DFT results

FeIrMn2 (Fm-3m), +1% strain applied along the [001] axis by PBE → average volume per atom 13 Å3/atom
Fe13Mn3 (P4/mmm), biaxial ε∥ = +0.75%, (001) plane by MACE-MPA-0 (machine-learned potential) → total energy per atom referenced to zero strain 0.745 meV per atom, mean in-plane normal stress in the tension-positive convention 1.377 GPa
GeSiO3 (Amm2) by SevenNet-0 (machine-learned potential) (remark: without LO-TO splitting) → ω_max(Γ) 906 1/cm
MnFePt2 (Pmmm) by PBE → average DOS within approximately ±0.4 eV of the Fermi level 0.640 states/eV per atom, highest spin moment of any atom 3.575 μ_B
HfSnS4 (P-3m1) by PBE+D3(BJ) → single-crystal elastic constant C33 36.25 GPa, single-crystal elastic constant C44 10.61 GPa
LuVO3 (Imma) by PBEsol → theoretical density 8.304 g/cm3, average nearest-neighbour interatomic distance 2.016 Å, lattice constant a 5.378 Å, unit cell dimension b 7.700 Å, unit-cell parameter c 5.291 Å, mean bond length between the Lu site and its 5 nearest neighbours 2.225 Å
MoAg (P4/mmm) by AM05 → formation energy from the elements 0.5 eV atom⁻¹
Mo2GeSi3 (Amm2) by PBE → average DOS within approximately ±0.2 eV of the Fermi level 0.093 states/eV per atom
wurtzite cuprous iodide (P63mc) by PET-OMat-S (machine-learned potential) (remark: doubtful: it includes the strain energy of another functional's geometry) → formation energy from the elements -0.2 eV atom⁻¹; vs lab value: CuI (F-43m): formation enthalpy -67.8 kJ/mol (298.15 K)
W2Mo2Se7Te (Pm) by PET-OMAD-S+D3(BJ) (machine-learned potential) → bulk elastic modulus 72 GPa
Fe2IrPd (P4/mmm), biaxial ε∥ = -0.8%, (001) plane by revPBE (remark: doubtful: the average over energy may be far from the value at the Fermi level itself, and can even change the other way) → average DOS within approximately ±0.4 eV of the Fermi level 0.770 states/eV per atom
PdPt2Te3 (Cmc21), biaxial ε∥ = +1%, (001) plane by revPBE → calculated VBM–CBM gap 0.0 eV